crystal, space group, case, functional, result
BaTl2Cr2O8, "R-3m, #166", "neutral oxygen self-interstitial, 26-atom cell", OFR2, total spin moment per cell 2 Bohr magnetons; largest on-site spin moment 1.256 Bohr magnetons
Rh8Ni, "I4/mmm, #139", "(0 0 1)-oriented surface, 3.8 Å film", HISS, calculated E_g 0.00 eV